Computed values

[r²SCAN] Ni3Ge4 (space group C2/m, #12): ρ_ph(300 K) along the best-conducting direction (r2SCAN, SOC-corrected where applicable) = 15.98 μΩ·cm
[an independent-particle absorption spectrum (r²SCAN, shifted to HSE06's gap)] Pb6Lu2O9 (space group Cccm, #66): computed offset of the absorption edge above E_g = 0.17 eV, birefringence (λ = 589 nm) = 0.086, n at 589 nm = 2.43
[r²SCAN+rVV10] (311) rock-salt PbTe surface: specific surface energy = 0.45 J m⁻²
[the Boltzmann equation for a metal (on r²SCAN's electron-phonon coupling, with PBEsol's spin-orbit correction)] Sc2PtZn (space group Fm-3m, #225), spin-orbit: if heavy: resistivity due to phonon scattering at 300 K, calculated with the r2SCAN functional and any correction for spin-orbit interaction = 33.76 μΩ·cm, ρ_ph(300 K) along the best-conducting direction (r2SCAN, SOC-corrected where applicable) = 33.76 μΩ·cm, r2SCAN electrical resistivity anisotropy ratio (max/min, including any SOC correction) = 1.00, electron mean free path λ at 300 K (r2SCAN, with any SOC correction) = 4.6 nm, Drude scattering time τ at 300 K = 8.5 fs, line resistivity at 8 nm linewidth and 300 K (square cross-section, r2SCAN with any spin-orbit coupling correction) = 46.2 μΩ·cm